Simulation summary

Compound	Space group	Case	Method	Remark	Workfunction [eV]
intermetallic V$_{7}$Ru	I4/mmm	(100) facet, d$_{slab}$ = 6.3 Å	HSE12	-	4.95
intermetallic MnIr$_{3}$Al$_{2}$	P$\bar{3}$m1	(10$\bar{1}$0) facet, d$_{slab}$ = 11.0 Å	GGA-PBEsol	-	4.81
magnesium lanthanum germanide (Mg$_{3}$La$_{4}$Ge)	P4/mmm	(110) facet, d$_{slab}$ = 13.9 Å	HSE	-	3.27
yttrium nickel phosphide (Y$_{2}$NiP)	Amm2	(010) facet, d$_{slab}$ = 11.6 Å	r²SCAN	-	3.60
intermetallic Pt$_{4}$Cu$_{3}$Al	C2/m	(100) facet, d$_{slab}$ = 7.9 Å	HSE	doubtful	4.95
Eu$_{2}$PBr	R$\bar{3}$m	(11$\bar{2}$0) facet, d$_{slab}$ = 8.4 Å	GGA-PBEsol	-	2.64
intermetallic Ir$_{2}$Ni	I4/mmm	(001) facet, d$_{slab}$ = 10.8 Å	vdW-DF3-opt1	-	5.88
tantalum germanide (TaGe)	P2$_{1}$3	(001) facet, d$_{slab}$ = 7.6 Å	GGA-PBEsol	-	4.21
indium gallium antimonide (In$_{2}$GaSb$_{3}$)	C2/m	(110) facet, d$_{slab}$ = 8.6 Å	v2-sregTM	-	4.46
Zr2AgAl2	P4/mbm	(100) surface, 13.2 Å film	r²SCAN	doubtful: the k-mesh, or the interpolation on it, may be too coarse	3.80
intermetallic CaLaCuGa	-	thin (110)-oriented layer, thickness ≈ 10 Å, Sr substituted for the outermost Ca	HSE	-	2.71
intermetallic TiTa$_{2}$Mo	Immm	(010) facet, d$_{slab}$ = 9.2 Å	LDA	-	4.86